Computed values

Calculations on 2,2,6,6-tetramethyl-3,5-heptanedione (enol) adsorbed on methyl-functionalized amorphous SiO₂ (model of SiOCH) with 2.8 Si-CH₃/nm² and 1.4 OH/nm² (A = 1.45 nm² per cell) with r2SCAN+rVV10 (remark: not checked against measurements; one patch of a glass that a learned potential made; the slab may have a lower form) yield a molecular adsorption energy (negative if bound) of -1.08 eV.